DFT (r2SCAN) predicts that LaMnO<sub>3</sub> (C2/m) (remark: not the ground state) has a ⟨d<sub>NN</sub>⟩ (Mn site, 6-fold coordination) of 2.008 Å.
DFT (r2SCAN) predicts that HgMn<sub>2</sub>PbTe<sub>4</sub> (C2/m) has a ⟨d<sub>NN</sub>⟩ (Mn site, 6-fold coordination) of 2.892 Å.